Simulation summary

Task: estimate the rev-vdW-DF2 result for hexagonal BN (at 1 GPa).
Answer: cell parameter a 2.508 angstrom, lattice constant c 6.390 angstrom, D_calc 2.369 g/cm³, avg. NN distance rNN 1.448 angstrom, shortest bond length from B to its first coordination sphere 1.448 angstrom and longest B–neighbour distance in the first coordination sphere 1.448 angstrom
When BN (hexagonal, P63/mmc) at ambient pressure is measured, the density is 2.27 g/cm³ (theoretical density). When BN (hexagonal, graphite-like, P63/mmc) at ambient pressure is measured, a = 2.504, c = 6.674 Å.

Task: estimate the PBEsol result for Fe4N (space group P-43m, #215).
Answer: cell parameter a 3.744 angstrom, D_calc 7.513 g/cm³ and avg. NN distance rNN 1.763 angstrom
Experimentally, it has a = 3.795 Å (cubic). Experimentally, Fe4N (E2_1 cubic, Pm-3m) has a density of 7212 kg/m³.

Q: What does rev-vdW-DF2 give for ZrMoTe4 (space group P2/m)?
A: The cell parameter a is 6.440 angstrom, the cell length b is 3.723 angstrom, the lattice constant c is 6.680 angstrom, the D_calc is 7.233 g/cm³, the avg. NN distance rNN is 2.795 angstrom and the angle β between the conventional lattice vectors a and c is 90.44 degrees.

Task: estimate the PBEsol result for BaSrRuO4 (space group I4mm, #107) ((001) in-plane biaxial strain of -1%).
Answer: cell parameter a 3.852 angstrom, lattice constant c 13.18 angstrom, D_calc 6.622 g/cm³, avg. NN distance rNN 2.156 angstrom, shortest bond length from Ru to its first coordination sphere 1.927 angstrom and longest Ru–neighbour distance in the first coordination sphere 2.119 angstrom

Q: What does r²SCAN give for PbHgSe2 (space group R-3m, #166)?
A: The cell parameter a is 4.239 angstrom, the lattice constant c is 20.41 angstrom, the D_calc is 8.874 g/cm³ and the avg. NN distance rNN is 2.945 angstrom.

Task: estimate the PBE result for NaNdS2 (space group R-3m, #166) ((0001) in-plane biaxial strain of -1%).
Answer: cell parameter a 4.089 angstrom, lattice constant c 20.05 angstrom, D_calc 3.970 g/cm³, avg. NN distance rNN 2.856 angstrom, shortest bond length from Nd to its first coordination sphere 2.818 angstrom and longest Nd–neighbour distance in the first coordination sphere 2.818 angstrom
When unstrained NaNdS2 (α-NaFeO2 type, R-3m) is measured, a = 4.1, c = 19.9 Å (X-ray diffraction).

Task: estimate the PBEsol result for InBN2 (space group P3m1, #156) (at 4 GPa).
Answer: cell parameter a 3.011 angstrom, lattice constant c 5.173 angstrom, D_calc 6.281 g/cm³, avg. NN distance rNN 1.693 angstrom and mean In-site bond distance (CN = 4) 2.066 angstrom

Q: What does PBEsol give for HfZr3O8 (space group P-4m2, #115) ((001) in-plane biaxial strain of +0.5%)?
A: The cell parameter a is 3.596 angstrom, the lattice constant c is 10.31 angstrom, the D_calc is 7.228 g/cm³, the avg. NN distance rNN is 2.077 angstrom, the shortest bond length from O to its first coordination sphere is 2.069 angstrom and the longest O–neighbour distance in the first coordination sphere is 2.080 angstrom.